According to r²SCAN, Sr$_{2}$Ir$_{4}$AlGe$_{3}$ (P$\bar{4}$m2) has a wavelength (dip in reflectance) of 530 nm and a reflectance (dip in reflectance) of 47 %.

At the r²SCAN level, SrCaZn$_{2}$In$_{2}$ (P$\bar{3}$m1) shows a wavelength (dip in reflectance) of 440 nm and a reflectance (dip in reflectance) of 44 %.

According to r²SCAN, LaRuSn$_{3}$ (Pm$\bar{3}$n) has a wavelength (dip in reflectance) of 430 nm and a reflectance (dip in reflectance) of 46 %.

According to r²SCAN, CaNiSi$_{2}$ (Cmcm) has a wavelength (dip in reflectance) of 460 nm and a reflectance (dip in reflectance) of 37 %.

At the r²SCAN level, Y$_{2}$Pd$_{3}$Ga$_{5}$ (Ibam) shows a wavelength (dip in reflectance) of 420 nm and a reflectance (dip in reflectance) of 42 %.

According to r²SCAN, Ba5Al5Si (P-6m2) has a wavelength (dip in reflectance) of 500 nm and a reflectance (dip in reflectance) of 45 %.

According to r²SCAN, Mg$_{2}$Pd$_{2}$In (R$\bar{3}$m) has a wavelength (dip in reflectance) of 450 nm and a reflectance (dip in reflectance) of 38 %.

According to r²SCAN, VPd$_{2}$ (Immm) has a wavelength (dip in reflectance) of 700 nm and a reflectance (dip in reflectance) of 59 %.

According to r²SCAN, CaCu3Ga2 (P6/mmm) has a wavelength (dip in reflectance) of 480 nm and a reflectance (dip in reflectance) of 53 %.

According to r²SCAN, Zr$_{3}$C$_{2}$N (I4/mmm) has a wavelength (dip in reflectance) of 680 nm and a reflectance (dip in reflectance) of 29 %.

According to r²SCAN, YNiCu (P$\bar{6}$m2) has a wavelength (dip in reflectance) of 540 nm and a reflectance (dip in reflectance) of 54 %.

At the r2SCAN+rVV10 level, La2SnSb4 (P-4m2) shows a wavelength (dip in reflectance) of 620 nm and a reflectance (dip in reflectance) of 41 %.

According to r²SCAN, Mg$_{3}$Co$_{2}$P$_{2}$ (Cmcm) has a wavelength (dip in reflectance) of 410 nm and a reflectance (dip in reflectance) of 36 %.

According to r²SCAN, MgCuGa$_{2}$ (R3m) has a wavelength (dip in reflectance) of 420 nm and a reflectance (dip in reflectance) of 59 %.

According to r2SCAN+rVV10, BaSrNiRh (R3m) has a wavelength (dip in reflectance) of 600 nm and a reflectance (dip in reflectance) of 42 %.

According to r²SCAN, PrZnGa (P63/mmc) has a wavelength (dip in reflectance) of 460 nm and a reflectance (dip in reflectance) of 36 %.